DFT results

## trigonal RbCdLaF6 in P312
PBEsol results
heat of formation: -3.10 eV per atom